Calculated properties

TiTaCu5Pt (Pmm2), -3.6% biaxial strain in the (001) plane | r²SCAN | largest Ta–ligand distance in the first coordination shell 2.801 Å | perpendicular strain ε$_{⊥}$ along the (001) normal 4.221 %
TiTa$_{4}$Hf$_{3}$Si$_{4}$ (Amm2), +2% isotropic strain within the (001) plane | r²SCAN | largest Ta–ligand distance in the first coordination shell 3.407 Å | perpendicular strain ε$_{⊥}$ along the (001) normal -1.105 %
Ta3Ru4Cu (Pmmm), +1% uniaxial strain along [001] | r²SCAN | largest Ta–ligand distance in the first coordination shell 3.216 Å | mean lateral strain ε$_{lat}$ -0.304 %
AuRhTa$_{12}$Sb$_{2}$ (Pmm2), +1.6% isotropic strain within the (001) plane | r²SCAN | largest Ta–ligand distance in the first coordination shell 3.271 Å | perpendicular strain ε$_{⊥}$ along the (001) normal -0.873 %
fergusonite TaLuO$_{4}$ (C2/c), +1% isotropic strain within the (100) plane | HSE06 | largest Ta–ligand distance in the first coordination shell 1.944 Å | perpendicular strain ε$_{⊥}$ along the (100) normal -0.643 %
ordered Ta$_{0.75}$Nb$_{0.25}$ (Cmcm) | r²SCAN | largest Ta–ligand distance in the first coordination shell 2.878 Å
Ta$_{2}$SrO$_{6}$ (C2/m), +1% isotropic strain within the (100) plane | HSE06 | largest Ta–ligand distance in the first coordination shell 2.209 Å | perpendicular strain ε$_{⊥}$ along the (100) normal -0.659 %
Ni$_{6}$Rh$_{3}$V$_{2}$Ta (C2/m), +3% isotropic strain within the (100) plane | r²SCAN | largest Ta–ligand distance in the first coordination shell 2.677 Å | perpendicular strain ε$_{⊥}$ along the (100) normal -2.102 %